Calculations on wurtzite Al0.83Sc0.17N with Gd on 2.08% of the cation sites (stress-free, one quasi-random Al39Sc8GdN48 cell, uniform polarization reversal through the layered hexagonal structure) with LDA (remark: not checked against measurements) yield a barrier height for polarization switching of 117.1 meV per formula unit and an energy of the switched state referenced to the as-built state, dopants staying on the same sites of 1.4 meV per formula unit.

Calculations on an O vacancy near the interface of amorphous Al2O3 on amorphous InGaZn4O7 (0.2 Å into the amorphous InGaZn4O7 from interface 2, at a site bonded to 1 Al + 1 In + 1 Zn) with r²SCAN (remark: one site in one model; a lower structure may be missing; the same calculation in HSE06 missed its lab check) yield an effective correlation energy U for defect charge q = +1 of -0.34 eV.

With scalar-relativistic r2SCAN, we obtain for the isolated neutral N–Pb diatomic system (lowest state identified, negative values mean the lead end is negative) a dipole moment at R = 1.8 Å of 3.58 D and a dipole moment at R = 2 Å of 3.62 D.

With LAK ΔSCF on r2SCAN geometries, we obtain for an O atom (of a hydroxyl; neighbours Zn at 2.04 Å (which has 3 O), Ga at 2.06 Å (5 O), Ga at 2.20 Å (5 O); H at 0.977 Å; 0.98 Å from the defect) at interstitial H (charge -1; as a hydroxyl; nearest metals Ga at 2.2 Å, Zn at 2.4 Å, Ga at 2.4 Å, In at 2.9 Å and Ga at 3.0 Å) in amorphous InGaZnO₄ (remark: a learned potential made the glass; metals trap two of the electrons, and in HSE06 such forms are almost never as stable as charge +1; includes a lasting rearrangement of the glass; without the cell's charged background, about 0.2 eV higher per unit of positive charge) an O 1s binding energy relative to the average for oxygen in the defect-free film of 0.97 eV.

With HSE06 on r2SCAN+rVV10 geometries, we obtain for wurtzite-type GaN with boron substituted on 8.33% of the cation sites ((0001) film, in-plane biaxial strain 0%, a single quasi-random Ga₄₄B₄N₄₈ configuration) (remark: this method missed its lab check) a theoretical E_g (counting any defect levels) of 3.49 eV.

With HSE06-D3(BJ)//r2SCAN+rVV10, we obtain for the reaction SiH2* → SiH* + H* (decomposition of an adsorbed fragment; the group's H moves to a surface Si atom that is two bonds from its site) bridging the two atoms of one dimer (Si and Si) on otherwise clean Si(001)-2×1 with one P atom at the nearest like top-layer site not bonded to the site (2.36 nm² supercell) (remark: not checked against measurements) a reaction energy ΔE of -0.06 eV.

With RPBE on r2SCAN geometries, we obtain for glide by [010] on the (101) slip plane of dinickel silicide (space group No. 62) (spacing of the two atomic layers either side of the cut: 0.77 Å, lattice constants in the order b < a < c) (remark: not checked against measurements) an unstable stacking-fault energy, relaxed only along the normal of 1593 mJ/m².

Calculations on an O atom (bonded to 2 In and 2 Zn; 2.76 Å from the defect) at interstitial H (charge -1; as a hydroxyl; nearest metals In at 2.5 Å, Zn at 2.6 Å, In at 2.7 Å, In at 2.7 Å and In at 3.0 Å) in amorphous indium gallium zinc oxide with an atomic ratio of In:Ga:Zn = 4:1:1 with LAK on r2SCAN geometries (remark: such values missed their lab check; a learned potential made the glass; it may ionize in a larger cell; metals trap two of the electrons, and in HSE06 such forms are almost never as stable as charge +1) yield a ¹⁷O quadrupolar coupling constant C_Q of -1.07 MHz.

Calculations on the reaction C2H2* → 2 CH* on Si-terminated C49-TiSi2(021) (axes a < c < b) with rev-vdW-DF2 (remark: not checked against measurements) yield a reaction energy E_rxn, non-interacting separate adsorbates of -0.75 eV.

Calculations on the (5 3 -1) facet of copper (space group No. 225) (unreconstructed (110) vicinal) with PBEsol (remark: not checked against measurements) yield a workfunction of 4.46 eV.

Calculations on an O atom (of a hydroxyl; neighbours Zn at 2.02 Å (which has 4 O), In at 2.29 Å (6 O), Zn at 2.32 Å (5 O); H at 0.970 Å; 0.97 Å from the defect) at interstitial H (charge +1; as a hydroxyl; nearest metals Zn at 2.3 Å, Zn at 2.6 Å, Zn at 2.7 Å, In at 2.8 Å and In at 2.8 Å) in amorphous indium gallium zinc oxide with an atomic ratio of In:Ga:Zn = 4:2:3 (1 eV broadening applied, energy calibrant: measured ZnO peak) with LAK with a full core hole on r2SCAN geometries (remark: such values missed their lab check; a learned potential made the glass) yield a photon energy at which the O K-edge absorption cross section first reaches 0.25 Mb of 533.08 eV, a centre of gravity of the oxygen K-edge X-ray absorption spectrum over 528–548 eV of 539.13 eV, an energy of the 1st of 3 peaks in the oxygen K-edge X-ray absorption spectrum of 535.2 eV, a position of the 2nd of 3 oxygen K-edge absorption peaks of 539.9 eV and an O K-edge photoabsorption peak location (no. 3 of 3) of 543.7 eV.

Calculations on gas-phase CH₃OH activation by Ru(CO)₃ through oxidative addition to yield RuH(CH₃O)(CO)₃ with CCSD(T)//ωB97X-D3(BJ) (remark: the same calculation in ωB97M-V missed its lab check on activation energies; its basis overbinds saddles with such heavy atoms, so the barrier is probably too low) yield a 298 K activation enthalpy for the singlet channel measured from the separated-reactant asymptote of -23.1 kJ/mol.